When MgAg2GeS4 in Pmn21 is calculated with DFT (r2SCAN), the mean atoms-in-molecules (AIM) basin volume for Ag is 22.2 Å3, the mean atoms-in-molecules (AIM) basin volume for Mg is 6.5 Å3, the mean atoms-in-molecules (AIM) basin volume for Ge is 13.0 Å3 and the mean atoms-in-molecules (AIM) basin volume for S is 28.7 Å3.